DFT results

According to transition-state theory on rev-vdW-DF2//r²SCAN+rVV10, the reaction AlMe3 → AlMe2* + Me* (dissociative adsorption) on bare anatase TiO2(101) (1.16 nm² cell) (remark: r2SCAN+rVV10 missed its lab check on barriers) has a log10 of the rate constant (s⁻¹) for reaction from the adsorbed state at 100 °C of 8.9, a log10 of the rate constant (s⁻¹) for reaction from the adsorbed state at 200 °C of 9.9, a log10 of the rate constant (s⁻¹) for reaction from the adsorbed state at 300 °C of 10.5 and a log10 of the rate constant (s⁻¹) for reaction from the adsorbed state at 400 °C of 10.9. According to r²SCAN+rVV10, the reaction I(g) → I(surface) on initially bare W(110), after adsorbing 10.6 I per nm² (0.85 nm² cell) (remark: this method missed its lab check; a rebuilt layer, which a real surface needn't reach) has a mean energy change of the reaction on going from zero to this coverage of -2.50 eV. At the ωB97M-V/C-PCM//B3LYP-D4 level, the aqueous cleavage of the P-O bond of PO(OH)2-OPO(OH)2 (a cluster model of phosphosilicate glass) by H3PO4 (3 further explicit waters, etchant at 1 mol/L, associative path) (remark: this method missed its lab check; the change with temperature is unreliable) shows a lg(k/s⁻¹) per bond from Eyring theory at 80 °C and c(etchant) = 1 mol/L of -2.4 and a lg(k/s⁻¹) per bond from Eyring theory at 160 °C and c(etchant) = 1 mol/L of -1.2. According to DFT (r2SCAN), an O atom (bonded to 2 In and 2 Zn; 2.95 Å from the defect) at an O vacancy (charge 0; the missing O was bonded to 4 Zn; nearest metals Zn at 1.6 Å, Zn at 1.7 Å, Zn at 1.8 Å, Zn at 2.5 Å and In at 3.0 Å) in amorphous In-Zn oxide (In:Zn = 1:5) (remark: such values missed their lab check; a learned potential made the glass; it may ionize in a larger cell; the sign means little, as η is near 1) has an electric quadrupole coupling constant C_Q of the O-17 nucleus of 2.63 MHz and a quadrupolar asymmetry of 0.94. According to LC-ωPBE-D3(BJ)/SMD//B3LYP-D4, the aqueous cleavage of the Si-O bond of Si(OSiH3)2(O⁻)-OSiH3 (a cluster model of SiO2 in an alkali) by water (helped by H3PO4) (3 further explicit waters, etchant at 1 mol/L, associative path) (remark: this method missed its lab check) has a free energy of the pre-reaction complex with respect to the isolated reactants at 25 °C of -51.4 kJ/mol, a Gibbs energy change from the separated reactants to the first intermediate (adduct) at 25 °C of -0.9 kJ/mol, a ΔG‡(TS2, H transfer) measured from the separated reactants at 25 °C of -1.3 kJ/mol, a Gibbs energy ΔG of the 2nd intermediate (addition complex) relative to the infinitely separated reactants at 25 °C of -6.5 kJ/mol, a relative Gibbs energy of intermediate 3 (adduct, 25 °C, separated reactants = 0) of -4.7 kJ/mol and a ΔG(isolated reactants → Si–O cleavage TS4) at 25 °C of 3.1 kJ/mol. At the hybrid DFT (HSE06) level, Ag on Al's site in Ga7AlAs8 (space group F-43m) (an ordered alloy) (remark: spin-orbit coupling matters here, and is left out; may be too deep; less sure for a partly filled d or f shell) shows a (0/−1) acceptor level above the valence band of 0.37 eV, a (0/−1) acceptor level below the conduction band of 1.12 eV, a (−1/−2) double acceptor level above the valence band of 0.86 eV and a (−1/−2) double acceptor level below the conduction band of 0.62 eV. At the BEEF-vdW on rev-vdW-DF2 geometries level, an ordered monolayer of the carboxylic acid C19H38O2 (R-COOH → RCOO* + H*, R = octadecyl, H* on a surface anion) on clean RuO2(110) surface (remark: not checked against measurements; r2SCAN+rVV10's magnetism here may be an artefact; a small difference, which magnifies errors; at one density or more, not every molecule is bonded to the surface; at one density or more, protons moved, so the layer isn't quite the equation's product; at one density or more, without spin, though the layer may be magnetic) shows a differential reaction energy per molecule from 3.40 to 5.10 molecules/nm² (negative = favorable) of 0.0 eV. According to r²SCAN+rVV10, the reaction O-GaEt2* + O3 → O-GaEt(CH2CH2-OOOH)* (oxidant's insertion; following O-H* + GaEt3 → O-GaEt2* + C2H6; the grafted Ga is bonded to one O and one OH of the surface) on hydroxylated β-Ga2O3(010) surface (5.8 terminal OH nm⁻², 5.8 bridging OH nm⁻²) (1.37 nm² cell) has a d(C–O) at the TS (bond formed) of 3.27 Å, a d(H–O) at the TS (bond formed) of 1.25 Å, a R(C-H) in the transition-state geometry, bond broken of 1.30 Å and a lower limit of the transition-state imaginary frequency of 794 cm^-1. According to rev-vdW-DF2, the band of the bend of GeH bonded to Ge and two Si (2 modes per cell) at the reacting site after the step Si-H* + Hf(NEtMe)4 → Si-Hf(NEtMe)3* + HNEtMe on hydrogen-covered (100) face of Si0.5Ge0.5 (2×1 phase, one H bound to each dimer atom) (1.2 nm² cell) (remark: not checked against measurements; one random arrangement of the alloy; the product may have lower forms) has an IR band intensity per simulation cell (electric field along the surface normal) of 0.1 km/mol. At the r²SCAN+rVV10 level, the band of the symmetric Si-Cl stretch of Cl bonded to Si (mixed with the Hf-O stretch of O bonded to three Hf and Si; skeletal bend at Si bonded to two Cl, two O and Si; the lower in wavenumber of 2 such; one mode per cell) at the reacting site after the step O-H* + Si2Cl6 → O-Si(SiCl3)Cl2* + HCl (SiCl3 = trichlorosilyl) on HfO2(-111) (monoclinic, hydroxylated, terminal OH 2.3/nm², bridging OH 2.3/nm²) (1.3 nm² cell) (remark: the product may have lower forms) shows a bond length averaged over the stretching bonds of 2.052 Å, a k∥ (Cartesian, interatomic, along the bond) of 14.4 eV/Å² and a contrib. of named motion to band of 29 %. According to hybrid DFT (HSE06), the Zr-Ga pair (Zr_{Al}–Ga_{Al}) in wurtzite aluminium nitride (charge 0, spin 1/2, about Cs symmetry, nucleus: N with 3 Al at 1.85 to 1.87 Å and 1 Zr at 2.14 Å, 2.14 Å from the atom with the most spin) (remark: the sign means little, as η is near 1) has a ¹⁴N NQCC of 0.59 MHz and a η_EFG of 0.96. At the hybrid DFT (HSE06) level, the Sb-C pair (Sb_{Ge}–C_{Ge}) in diamond-cubic germanium (space group #227) (at the measured lattice, charge +1, C3v symmetry) shows a mean C–Ge distance over 3 neighbors of the defect C atom in a 64-site cell with one k-point of 2.097 Å.